| crystal | space group | system | theory | remark | result | expt. |
|---|---|---|---|---|---|---|
| tetragonal GaZnTi2 | P4/mmm | neutral Ga antisite on the Zn site (Ga(Zn)), calculated in a cell of 32 atoms | HSE06 | - | density of states within about 0.4 eV of the Fermi level 0.582 states/eV per atom | - |
| orthorhombic Ba2Se3 | Cmc2_1 | neutral Se self-interstitial (Se(i)), calculated in a cell of 30 atoms | HSE12 | - | calculated widest gap near the Fermi level 2.359 eV; calculated gap between filled and empty levels 2.359 eV | - |
| rhombohedral Ni5Pt3 | R3m | Ag-on-Ni substitution (Ag(Ni)) (site 3 of 5), x_Ag = 5% | PBEsol | - | density of states within about 0.4 eV of the Fermi level 1.450 states/eV per atom; spin polarisation near the Fermi level -54.80 %; largest spin moment on one atom 0.807 μB | - |
| tetragonal AlGa2Ta(100) surface | I4/mmm | t_film = 7.6 Å | r2SCAN | - | work function 4.36 eV | - |
| HfZrO4 | P4/nbm | - | HSE06 | - | volume 11.0 Å³ per atom | - |
| orthorhombic AuPdCs2O4(010) surface | Amm2 | t_film = 10.4 Å | HSE06 | - | calculated band gap 0.00 eV | - |
| FeNb2O6 | C2/m | (010) surface, 5.6 Å film | LDA+U | - | largest spin moment on one atom 3.743 μB | - |
| cubic SnAg3 | Pm-3m | Au-on-Ag substitution (Au(Ag)), 1-in-24 replacement | r2SCAN+rVV10 | - | substitution energy -0.20 eV | - |
| tetragonal ReRa2AgS4O2 | I4/mmm | - | PET-MAD-S 1.6 (machine-learned potential) | - | volume 22.5 Å³ per atom | - |
| orthorhombic Ga6In6As11P | Amm2 | - | r2SCAN | - | mean electron mass 0.04 electron masses | - |
| rhombohedral V3Zr2Hf3N8 | R3m | - | LDA | - | density of states within about 0.4 eV of the Fermi level 0.549 states/eV per atom | - |
| trigonal CrLaP2O8 | P-3 | neutral Cr antisite on the P site (Cr(P)), calculated in a cell of 36 atoms | r2SCAN | - | mean outward shift of the defect site's first shell of neighbours 0.153 Å; largest shift of a host atom 0.189 Å | - |
| tetragonal Nb2ScYGe2 | P4mm | neutral vacancy on the Ge sublattice (V(Ge)) (next to 4 Nb, 1 Sc and 4 Y), 24-atom host supercell, chemical potentials taken from the elemental phases | SCAN | doubtful: it includes the strain energy of another functional's geometry | defect formation energy 3.78 eV | - |
| orthorhombic Cs2Sb | Pnma | neutral vacancy on the Sb sublattice (V(Sb)) (11-fold site), 48-atom simulation cell, Cs-rich chemical potentials | HSE06 | doubtful: it includes the strain energy of another functional's geometry | defect formation energy 0.58 eV | - |
| cubic Cu4RhCa | F-43m | Ni-on-Cu substitution (Ni(Cu)), 1-in-16 replacement | optPBE-vdW | - | density of states within about 0.4 eV of the Fermi level 0.502 states/eV per atom | - |
| cubic CoMnVSi(110) surface | F-43m | t_film = 4.0 Å | LDA+SOC | - | calculated band gap 0.00 eV | - |
| rhombohedral Fe6ScGe4 | R-3m | Sb-on-Ge substitution (Sb(Ge)) (10-fold site), 1-in-16 replacement | r2SCAN | not the ground state | substitution energy 0.96 eV | - |
| rhombohedral CrCoLa2O6 | R-3 | - | PBEsol | - | largest spin moment on one atom 2.247 μB | - |
| tetragonal Pd4CaP2(001) surface | P4_2/mnm | t_film = 3.7 Å | r2SCAN+D3(BJ) | - | work function 3.93 eV | - |
| trigonal Fe2NaK3O8 | P-3m1 | Os-on-Fe substitution (Os(Fe)), 1-in-4 replacement | PBEsol | doubtful: the moment doesn't fit the electron count, so bands are partly filled on this k-mesh | calculated widest gap near the Fermi level 0.699 eV; calculated gap between filled and empty levels 0.000 eV | - |
| ilmenite cadmium metastannate | - | - | LAK | - | calculated widest gap near the Fermi level 2.062 eV; calculated gap between filled and empty levels 2.062 eV | band gap 3.07 eV (ilmenite) |
| orthorhombic In3Mg4(110) surface | Immm | t_film = 7.8 Å | MACE-MPA-0 (machine-learned potential) | - | surface energy 0.43 J/m² | - |
| orthorhombic La2Mg(100) surface | Cmcm | t_film = 5.7 Å | PBEsol | - | density of states within about 0.2 eV of the Fermi level 1.535 states/eV per atom | - |
| orthorhombic TiScGe4(010) surface | Amm2 | t_film = 3.7 Å | PBEsol | - | work function 4.47 eV | - |